## SrTe, (001) film, about 13 Å thick, with Ca for the outermost Sr
LAK results
ionization energy: 5.16 eV

## Ba2OS (R-3m), neutral O interstitial, 28-atom cell, from the pure elements
DFT-PBEsol results
remark: doubtful
defect formation energy: -1.30 eV

## HfN3Ti2 (Immm, No. 71)
DFT-PBE results
density of states within about 0.2 eV of the Fermi level: 0.419 states/eV per atom

## SeTeW (P-6m2, No. 187), Nb-on-W substitution (next to 6 Te), 1-in-8 doping, with -0.5% equibiaxial strain parallel to (0001)
optB88-vdW results
remark: doubtful: it includes the strain energy of another functional's geometry
substitution energy: -1.08 eV

## (001) FePtSi2 surface (P2_1, No. 4), 9.3 Å slab
PET-OMat-S (machine-learned potential) results
surface energy: 1.35 J/m2

## (010) Cu5Ni surface (C2/m, No. 12), 15.1 Å slab
DFT-PBEsol results
calculated band gap: 0.00 eV

## Hf4C3N (R-3m), B substituting for C (site 2 of 2), 1 in 12
optB88-vdW results
density of states within about 0.4 eV of the Fermi level: 0.150 states/eV per atom

## Fe2CoPd (P4/mmm), (110) surface, 5.8 Å film
DFT-PBE results
net moment: 1.99 μB/atom

## InGaSe2 (R3m)
HSE06@PBE results
calculated band gap: 0.95 eV

## AuInSn2 (P4/mmm)
DFT (r2SCAN) results
remark: doubtful
mean Fermi velocity: 9.245 10⁵ m/s

## 6H-SZn, neutral vacant Zn site (site 2 of 3), 36-atom supercell
PBE+D4 results
remark: doubtful
net spin moment of the cell: 0.126 μB
largest spin moment on one atom: 0.037 μB

## (010) HfMoO5 surface (Cm, No. 8), 5.7 Å slab
DFT (r2SCAN) results
remark: doubtful: the cells may differ in a second way, such as a distortion that only some of them made, so their differences needn't come from the stated change
calculated smallest direct gap: 2.582 eV

## BaBr12Cs8Pb (R-3, No. 148)
HSE06@PBE results
calculated band gap: 4.86 eV

## 3R-MoSe2, freestanding sheet, 4L
rev-vdW-DF2 results
mean distance to the nearest neighbour: 2.539 Å
height between the outermost atoms: 22.86 Å
mean spacing of the layers: 6.502 Å

## BeO (P42/mnm), (110) surface, 8.2 Å film
DFT-PBEsol results
remark: doubtful: the cell's symmetry or starting geometry may have kept it from a lower structure
surface energy: 3.93 J/m2

## Ge7Si5 (R3, No. 146), Al-on-Si substitution (site 1 of 5), substitution level 1/10
DFT-PBEsol results
substitution energy: 0.49 eV

## AlO3Sc (R3c, No. 161), neutral vacant O site, 40-atom supercell
DFT-PBEsol results
mean outward shift of the defect site's first shell of neighbours: -0.012 Å
largest shift of a host atom: 0.047 Å

## rock-salt AlAs (Fm-3m, No. 225)
DFT (LDA) results
density of states within about 0.4 eV of the Fermi level: 0.380 states/eV per atom

## ClRb (R-3m, No. 166), S-on-Cl substitution, 1-in-16 doping, with +1% equibiaxial strain parallel to (111)
PET-OMat-S (machine-learned potential) results
substitution energy: 3.25 eV

## SrSnP (P4/nmm), (100) surface, 8.6 Å film
DFT-PBEsol results
remark: doubtful: the k-mesh, or the interpolation on it, may be too coarse
density of states within about 0.2 eV of the Fermi level: 0.334 states/eV per atom

## IrO4Pt (Cmmm, No. 65), N-on-O substitution (next to 1 Ir and 2 Pt), substitution level 1/16
DFT-PBEsol results
density of states within about 0.4 eV of the Fermi level: 0.517 states/eV per atom

## Se2Sn, neutral vacant Se site in a sheet, 36-atom supercell
DFT-PBE results
calculated widest gap near the Fermi level: 0.661 eV
calculated gap between filled and empty levels: 0.000 eV

## ZrTiO4 (P2/c), (001) surface, 12.7 Å film
DFT-PBEsol results
mean distance to the nearest neighbour: 1.931 Å
distance between the film's outermost nuclei: 11.17 Å
shortest distance between two atoms: 1.793 Å

## S3Sb2 (R-3m, No. 166), freestanding sheet, 2L
SevenNet-l3i5+D3(BJ) (machine-learned potential) results
cleavage energy: 0.44 J/m2